Computed values

A neutral Mg vacancy in Mg2Au4AgAl [R-3m] (32-atom cell) was studied in DFT-r2SCAN (remark: doubtful: the result may have an error that comes from the set-up or the analysis), where its mean outward shift of the defect site's first shell of neighbours equals -0.094 Å.
Neutral arsenic on the gallium site (next to 3 P and 1 Sb) in Ga4PAsSb2 [R3m] (32-atom cell) was studied in DFT-r2SCAN, where its mean outward shift of the defect site's first shell of neighbours equals 0.092 Å and its largest shift of a host atom equals 0.143 Å.